Simulation summary

formula	space group	system	theory	remark	result	lab value
monoclinic MgFe2O4 (magnesium ferrite)	#10	ruthenium substitutional on iron (Ru_{Fe}), site fraction 1/8	hybrid DFT (HSE06)	-	calculated largest gap near E_F 2.030 eV; calculated ε(lowest unoccupied) − ε(highest occupied) 2.030 eV; cell spin magnetic moment 2 μ_B; highest spin moment of any atom 4.014 μ_B	-
monoclinic ordered Zr0.5Ti0.5Ge2O6	#5	neutral titanium self-interstitial (Ti_{i}), 36-atom supercell	DFT (r2SCAN)	-	highest spin moment of any atom 0.713 μ_B	-
orthorhombic In2GaN3	#20	carbon substitutional on nitrogen (C_{N}) (next to 1 Ga and 3 In), site fraction 1/12	EV93	-	calculated largest gap near E_F 0.242 eV; calculated ε(lowest unoccupied) − ε(highest occupied) 0.000 eV	-
rhombohedral BaSr2Cu	#160	calcium substitutional on strontium (Ca_{Sr}) (site 2 of 2), site fraction 1/14	DFT (r2SCAN)	-	lattice constant a 4.444 angstrom; unit-cell edge length c 32.56 angstrom; mean dopant-site bond length (CN = 3) 2.963 angstrom; relative variation of the volume per atom -1.234 %	-
Nb3Pd2	I4/mmm	(101) surface, 5.5 Å film	DFT (PBEsol)	-	work function φ 4.40 eV	-
hexagonal Mg2CuAl	#194	-	vdW-DF	-	calculated electronic band gap 0.00 eV	-
trigonal TiAl (titanium aluminide)	#156	tantalum substitutional on titanium (Ta_{Ti}) (site 1 of 5), site fraction 1/20	hybrid DFT (HSE06)	-	energy of substitution 0.32 eV	-
rhombohedral Hf2ZnN	#166	(11-20) face, t_film = 8.0 Å	hybrid DFT (HSE06)	-	calculated electronic band gap 0.00 eV	-
rhombohedral PtAu5Zn2	#166	large pair separation	DFT (r2SCAN)	doubtful	defect pairing energy (negative when pairing is favourable) -0.213 eV	-
kyanite (Al2SiO5)	P-1	Ru substituting for Al (site 1 of 4), 1 in 8	hybrid DFT (HSE06)	-	calculated largest gap near E_F 2.558 eV; calculated ε(lowest unoccupied) − ε(highest occupied) 2.558 eV; cell spin magnetic moment 1 μ_B; highest spin moment of any atom 0.713 μ_B	undoped Al2SiO5 (kyanite, P-1): band gap = 9.4 eV (300 K, normal-incidence specular reflectance)
CaPd2SiP	I4mm	-	DFT (PBEsol)	-	average DOS within approximately ±0.4 eV of the Fermi level 0.441 states/eV per atom	-
tetragonal TaMoN	#129	platinum substitutional on molybdenum (Pt_{Mo}), site fraction 1/8	DFT (PBEsol)	-	energy of substitution 0.95 eV	-